Simulation summary

N_O defect in a-In-Ga-Zn-O with a cation ratio of In:Ga:Zn = 2:3:1, n-type limit (E_F at the CBM), chemical potentials set by ½N2 and ½O2, original first shell of the O site: Ga at 1.98 Å, In at 2.14, 2.20 and 2.28 Å / r2SCAN (remark: a learned potential made the glass; not checked against measurements, and a related check on crystals missed; one site in one model) / formation energy of the defect in the +1 charge state: 4.61 eV
the reaction Ir(EtCp)(cod)* → Ir(cod)* + (EtCp)* on Ir(211) precovered with 7.7 CO per nm², 1.82 nm² cell, cod: 1,5-cyclooctadiene / optB88-vdW//rev-vdW-DF2 (remark: the same calculation in rev-vdW-DF2 missed its lab check on clean surfaces' barriers; any barrier to entering the layer is left out; DFT didn't follow the whole path) / E_TS − E(gas-phase reactant): -1.09 eV
one H bound in an O vacancy of amorphous InGaSnZnO (atomic ratio In:Ga:Sn:Zn = 2:1:1:2), H bound to Ga/In at 1.65/1.96 Å, q = -1, no O closer to H than the one at 2.39 Å / r2SCAN (remark: a learned potential made the glass; this method's wavenumbers just missed their lab check) / maximum harmonic vibrational wavenumber of H: 1618 1/cm / Bader charge on H: -0.47 e
monoclinic (P21/c) Hf0.5Zr0.5O2 with Tb on 18.8% of the cation sites and compensating vacancies on 4.69% of the O sites, stress-free, one quasi-random Hf13Zr13Tb6O61 cell / HSE06 on r2SCAN+rVV10 geometries (remark: not checked against measurements; the polar phase is strongly distorted; a more distorted form of the stress-free polar phase is lower; 4f levels left out) / highest occupied level relative to that of the polar Pca2_1 phase, aligned at the anions: -0.06 eV / conduction-band-minimum shift from the polar Pca21 phase's value, anion-aligned: -0.11 eV
GaAs (gallium monoarsenide) (F-43m), ordered alloy with N substituting for 1 of 8 As atoms, neutral Ga8As7N supercell, space group F-43m / r2SCAN / average lattice parameter a referred to the host unit cell: 5.532 Å
wurtzite aluminium nitride (P63mc), boron on the aluminum site next to yttrium on the aluminum site, charge -1, spin 1/2, about Cs symmetry, nucleus: Al with 4 N at 1.88 to 1.92 Å and 1 B at 2.39 Å, 2.39 Å from the atom with the most spin, mean of 2 alike / PBEsol on HSE06 geometries / N↑ − N↓ in the atom's Voronoi cell: 0.071 electrons
bare MgO(100), ordered monolayer of the sulfonic acid C6H6O3S (R-SO3H → RSO3* + H*, R = phenyl, H* on a surface anion) / BEEF-vdW on rev-vdW-DF2 geometries (remark: this kind of calculation missed its lab check) / surface coverage that minimizes the energy per molecule (out of 3.25, 3.79 and 4.55): 3.79 molecules/nm²
layered hexagonal ZnO doped with 25 cat% Ca, held flat, Zn36Ca12O48 SQS supercell, one configuration, coherent with wurtzite (0001) at -3% biaxial strain / r2SCAN (remark: not checked against measurements) / cell length a: 3.277 Å / c lattice parameter: 5.601 Å
the reaction HCN* → CN* + H* on Si-terminated Mo3Si(110) precovered with 17.7 Si per nm², 1.35 nm² cell / rev-vdW-DF2 (remark: this method missed its lab check on clean surfaces' barriers; the surface itself rearranges; the search may have missed a lower arrangement of the layer; the clean surface was searched harder than the layer; the saddle is mainly another motion than the bond's breaking) / ΔE_TS relative to the clean surface (gas-phase reference for both): 0.60 eV
rutile SnO2 (P42/mnm), N on O's site, net spin 2 μB at charge +3 and 1 μB at charge +2 / HISS (remark: it has rearranged away from the named sites; one charge is never the lowest (negative U); this method missed its lab check) / triple donor level (+3/+2) above E_v: 1.34 eV / triple donor level (+3/+2) below E_c: 2.71 eV
Ga3AlP4 (P-43m), Pd on Al's site, an ordered alloy / r2SCAN (remark: this charge state isn't settled) / QTAIM charge of the Pd atom with the defect in the +1 charge state: 0.01 e / QTAIM charge of the Pd atom with the defect in the 0 charge state: 0.03 e / QTAIM charge of the Pd atom with the defect in the -1 charge state: -0.03 e
non-crystalline Al2O3 with 7.2 F atoms per square nanometre, ligand transfer F* + AlCl3 → Cl* + AlFCl2, which hands Cl to a top Al atom (originally bonded to 2 O and 2 F), 1.11 nm^2 surface supercell / rev-vdW-DF2//r2SCAN+rVV10 (remark: r2SCAN+rVV10 missed its lab check on barriers; one patch of a glass that a learned potential made; the barrier may be largely the molecule's release from another site; the surface is metastable, as it has a lower form) / intrinsic barrier from the adsorbed state: 0.84 eV / E_TS relative to the separated reactants: -0.86 eV / E_a,rev (from the adsorbed products): 0.67 eV / overall barrier including desorption (largest rise from any state to a later one): 1.70 eV
elementary step Si2H6* → SiH3SiH2* + H* on CoSi(100) (Co/Si termination) precovered with 1.9 ethylcyclopentadienyl (EtCp) per nm², cell cross-section 1.56 nm^2 / r2SCAN+rVV10//rev-vdW-DF2 (remark: the same calculation in rev-vdW-DF2 missed its lab check on clean surfaces' barriers; it may split as it lands; the slab's lower magnetic state isn't used) / forward activation barrier from the adsorbed reactant: 0.23 eV
the aqueous equilibrium [Pd(C3H4N2)(H2O)3]²⁺ + C3H4N2 ⇌ [Pd(C3H4N2)2(H2O)2]²⁺ + H2O, ligand, in any protonation state: imidazole / LC-ωPBE-D3(BJ)/SMD//B3LYP-D4 with no outer waters (remark: the same calculation in ωB97M-V/SMD missed its lab check; the method's mean absolute error on like measurements is 10.4 log units) / log10 of the association constant at 25 °C: 14.2
polar orthorhombic (Pca21) ZrO2 with Y on 3.12% of the cation sites and V on 3.12% of the cation sites, stress-free, one quasi-random Zr30YVO64 cell, uniform polarization reversal with oxygen crossing the cation planes, through Pbcm / r2SCAN+rVV10 (remark: this method missed its lab check; real films switch at far lower fields) / forward-switching intrinsic E_c, from the steepest gradient of the energy–polarization path: 12.3 MV/cm / homogeneous-switching coercive field from the path's steepest slope, backward: 11.8 MV/cm
a-InGaZnO (In:Ga:Zn = 5:1:6), metal with a share of the trapped electrons at an O vacancy (charge 0) / HSE06 on r2SCAN geometries (remark: such values missed their lab check; a learned potential made the glass; some sites may ionize in a larger cell; some sites include a lasting rearrangement of the glass) / ⁷¹Ga QCC magnitude (C_Q), max. of 7 sites where the metal is Ga: 22.9 MHz / standard deviation (1σ) of the magnitude of the ⁷¹Ga quadrupolar coupling constant C_Q over 7 sites where that atom is Ga: 4.3 MHz
gaseous RhO2, name: rhodium dioxide / binary-encounter-Bethe (BEB) theory on G0W0 levels//ωB97X-D3(BJ) (remark: not checked against measurements) / total EI cross section (70 eV): 7.95 Å² / total EI cross section (100 eV): 8.12 Å² / total EI cross section (200 eV): 7.01 Å² / total EI cross section (500 eV): 4.42 Å² / total EI cross section (1000 eV): 2.76 Å²
OH-terminated amorphous HfO2 (6.7 OH nm⁻²), surface Hf atom (bonded to 6 O, and to Cl of the adsorbate; 3.2 Å below the adsorbate-free surface's top heavy atom) beside reacted SiMeCl3 (split into CH3Cl2Si (on O) and Cl (on Hf)), surface coverage 0.84 nm⁻² / r2SCAN+rVV10 (remark: one small patch, and a learned potential made the glass; other products may be lower) / d_min(Hf–O): 2.05 Å / longest Hf–O bond length: 2.41 Å / Hf–Cl(ads) bond length: 2.56 Å
Hf0.5Zr0.5O2 (Pca2₁) doped with Sn at 6.25% of the cation sublattice, uniform switching with polar-spacer interchange, (111) film, ε_biax = 0%, one quasirandom Hf15Zr15Sn2O64 cell / r2SCAN (remark: not checked against measurements) / energy difference between the reversed and initial states at fixed dopant positions: 0.1 meV per formula unit / P_sp (half the switching charge along c): 49.5 μC/cm2
reaction Co(iPr-amd)2* → Co(CH3CH(CH3)NC(CH2)NCH(CH3)CH3)(iPr-amd)* + H* on Si-terminated CoSi2(111) precovered with 4.0 CH3 per nm², 1.49 nm² cell, iPr-amd: N,N'-diisopropylacetamidinate / harmonic transition-state theory on optB88-vdW//rev-vdW-DF2 (remark: the same calculation in rev-vdW-DF2 missed its lab check on clean surfaces' barriers; may be too fast, as any rise to the separated fragments isn't counted) / log₁₀ of the forward rate constant k_f (s⁻¹) at 200 °C: 0.0 / log₁₀ of the forward rate constant k_f (s⁻¹) at 300 °C: 2.1 / log₁₀ of the forward rate constant k_f (s⁻¹) at 400 °C: 3.6 / log10(reaction probability per collision from the gas) at 300 °C, site blocking by the layer ignored: -2.7
CO2 adspecies on the Al termination of NiAl(100) / optB88-vdW//rev-vdW-DF2 (remark: the same calculation in rev-vdW-DF2 missed its lab check on binding energies) / adsorption free energy in the harmonic approximation at 200 °C and 10 Pa: -1.02 eV / adsorption free energy in the harmonic approximation at 300 °C and 10 Pa: -0.77 eV / adsorption free energy in the harmonic approximation at 400 °C and 10 Pa: -0.52 eV
cubic Sc2O3 (Ia-3), Re on Sc's site, on the 8a site with 6 O neighbours at a mean 2.12 Å / r2SCAN / QTAIM charge of the Re atom with the defect in the -2 charge state: 1.00 e
β-trisilicon tetranitride, germanium on the silicon site next to germanium on the silicon site, N↑ − N↓ equivalent to 0 μB at q = 0 and 1 μB at q = -1 / r2SCAN (remark: one charge is never the lowest (negative U); the pair isn't bound at some charges; such barriers missed their lab check, and real ones can be far lower) / classical hole capture barrier at charge -1 from the configuration coordinate diagram: 2.15 eV
surface reaction HCHO_ads → HCO_ads + H_ads on Rh(111) with 11.9 × 10¹⁴ cm⁻² of preadsorbed F, cell cross-section 1.01 nm^2 / r2SCAN+rVV10//rev-vdW-DF2 (remark: the same calculation in rev-vdW-DF2 missed its lab check on clean surfaces' barriers; the barrier may be too high, as the path starts above the reactants' lowest state; any barrier to entering the layer is left out; only an estimate, as no saddle converged; the slab's lower magnetic state isn't used) / E_TS − E(gas-phase reactant): -0.14 eV